InGa6As6Sb [Cm], gallium-site silicon (site 5 of 6), 1 of 18 replaced by PBEsol (remark: doubtful) → substitution energy 1.19 eV
A15 Mo3Al [Pm-3n], Li substituting for Mo, 1 in 24 by r2SCAN → substitution energy 2.13 eV
Rh2NiZn3 [P-3m1], zinc-site aluminum (next to 1 Ni, 7 Rh and 6 Zn), 1 of 18 replaced by optPBE-vdW (remark: doubtful: it includes the strain energy of another functional's geometry) → substitution energy -1.61 eV
ZrCuSiP [P4/nmm], copper-site zinc, 1 of 8 replaced by PBEsol (remark: doubtful) → substitution energy 0.70 eV
Ga4P3Sb [P1], antimony-site tellurium, 1 of 4 replaced by r2SCAN+D3(BJ) → substitution energy 0.58 eV
ZrNi3Ge2 [P63/mmc], Ti substituting for Zr, 1 in 6 by r2SCAN → substitution energy 0.98 eV
Mg3BN3 [P63/mmc], Cr substituting for Mg (4-fold site), 1 in 18 by PBEsol → substitution energy 2.84 eV
La8Rh5Ag [I-4], Pd substituting for Rh (site 2 of 2), 1 in 10 by r2SCAN → substitution energy 0.06 eV
TlSe-type InGaTe2, gallium-site rhodium, 1 of 8 replaced by LDA (remark: doubtful: it includes the strain energy of another functional's geometry) → substitution energy 1.57 eV
MoCoGa [F-43m], molybdenum-site vanadium, 1 of 8 replaced by r2SCAN+rVV10 (remark: doubtful) → substitution energy -0.19 eV
Hf2ZrTiSe8 [C2/m], hafnium-site bismuth, 1 of 8 replaced by r2SCAN+D3(BJ) → substitution energy 4.21 eV
Pt2AuCu5 [I4/mmm], copper-site palladium (next to 8 Cu and 4 Pt), 1 of 20 replaced by LDA (remark: doubtful: it includes the strain energy of another functional's geometry) → substitution energy -0.10 eV